Calculated properties

| formula | symmetry | case | method | remark | result |
|---|---|---|---|---|---|
| ordered Mg₀.₂Cd₀.₂Hg₀.₆Te(010) surface | No. 44 | 6.9 Å film | AM05 | - | electron affinity χ 3.68 eV |
| SrInP(100) surface | No. 129 | 6.4 Å film | DFT-r2SCAN | - | WF 3.69 eV |
| MgIn₆Sn₂(101̄1) surface | No. 164 | 8.2 Å film | mTASK | doubtful | WF 3.62 eV |
| CsNa₂Bi | No. 164 | neutral point defect v_Na (6-fold site), 32-atom cell, from the pure elements | PBEsol+D3(BJ) | doubtful: it includes the strain energy of another functional's geometry | formation energy E_f 1.62 eV |
| PbSnS₃(010) surface | No. 62 | 7.8 Å film | optPBE-vdW | doubtful: it includes the strain energy of another functional's geometry | E_surf 0.39 J m-2 |
| tetragonal SiS2 | I-42d | Bi substituting for Si, 1 in 16 | DFT-PBEsol | - | total spin magnetic moment of the cell 1 μ_B; maximum site-projected spin moment 0.122 μ_B |
| KHoS₂ | No. 166 | - | PBEsol+SOC | not the ground state | magnetization M 0.97 μ_B/atom |
| Ca2ZnCdAsP | Pm | - | DFT-HSE06 | - | ΔH_mix relative to Ca₂ZnCdP₂ (P2/m) and Ca₂ZnCdAs₂ (P2/m) 3.236 meV atom⁻¹ |
| Hf₂Rh₆C | No. 225 | neutral point defect Hᵢ, 36-atom cell | DFT-r2SCAN | - | mean density of states in a window of roughly ±0.4 eV centred on EF 0.490 states/eV per atom |
| Ti₅NbCN₅ | No. 156 | neutral point defect v_N (site 5 of 5), 48-atom cell | vdW-DF3-opt2 | doubtful: the k-mesh, or the interpolation on it, may be too coarse | mean density of states in a window of roughly ±0.4 eV centred on EF 0.400 states/eV per atom |
| Gd₂ZnO₄ | No. 12 | point defect Al_Zn, 1 in 4 | DFT-PBEsol | - | total spin magnetic moment of the cell 55 μ_B; maximum site-projected spin moment 6.848 μ_B |
| Mg₄IrCu | No. 97 | point defect Cd_Mg, 1 in 32 | DFT-PBEsol | - | mean density of states in a window of roughly ±0.4 eV centred on EF 0.286 states/eV per atom |